First-principles data

1. bare Ru(0001) vs. methylated a-SiO₂ as a SiOCH model (2.8 nm⁻² Si-CH₃, 1.4 nm⁻² OH), initial uptake of dicarbonyl(cyclopentadienyl)(ethyl)ruthenium after the inhibitor acetylacetone (enol) (100 Pa; a layer with a one-molecule gap in each cell wherever it stays), at 10 Pa precursor: transition-state theory on rev-vdW-DF2//r2SCAN+rVV10 (no better than guessing on published processes) (remark: this method missed its lab check on sticking probabilities; first steps on ideal surfaces, not a film's selectivity; one patch of a glass that a learned potential made; the slab may have a lower form; this approach missed its lab check on selectivity; uptake on Ru(0001) may be too high) log10 of the uptake rate on Ru(0001) over that on SiOCH (150 °C) 12.4, log10 of the uptake rate on Ru(0001) over that on SiOCH (250 °C) 8.9, log10 of the uptake rate on Ru(0001) over that on SiOCH (350 °C) 6.9